| Compound | Symmetry | System | Theory | Remark | Result |
|---|---|---|---|---|---|
| GaAs | No. 216 | P_As substitutional defect at a 90° Shockley partial with Ga core, Burgers vector 1/6⟨112⟩, line along ⟨110⟩, glide plane (111), core structure: glide set, with the double-period reconstruction, one defect per 16.0 Å of line | HSE06 on r²SCAN geometries | the same calculation in r2SCAN missed its lab check in Si | binding energy to the dislocation (positive if they attract, charge 0) 0.10 eV |
| BAs | No. 216 | In_B substitutional defect at a 90° Shockley partial with As core, Burgers vector 1/6⟨112⟩, line along ⟨110⟩, glide plane (111), core structure: glide set, with the double-period reconstruction, one defect per 13.5 Å of line | HSE06 on r²SCAN geometries | the same calculation in r2SCAN missed its lab check in Si; the core shifts or is rebuilt, so it depends on the defects' spacing | binding energy to the dislocation (positive if they attract, charge 0) 1.93 eV |
| ZnO | No. 186 | Na_Zn at an a-type edge threading dislocation, Burgers vector 1/3⟨11-20⟩, line along [0001], glide plane (1-100), core structure: 8 ring, one defect per 10.4 Å of line | r2SCAN meta-GGA | this method missed its lab check in Si | binding energy to the dislocation (positive if they attract, Fermi level 0.18 eV above the valence band) 1.06 eV; binding energy to the dislocation (positive if they attract, Fermi level 1.19 eV above the valence band) 0.90 eV |
| SiC | F-43m | N on C's site at the Si core of the 30° Shockley partial, Burgers vector 1/6⟨112⟩, line along ⟨110⟩, glide plane (111), core structure: glide set, with its core atoms paired along the line, one defect per 12.3 Å of line | HSE06 on r²SCAN geometries | the same calculation in r2SCAN missed its lab check in Si | binding energy to the dislocation (positive if they attract, charge +1) 0.28 eV |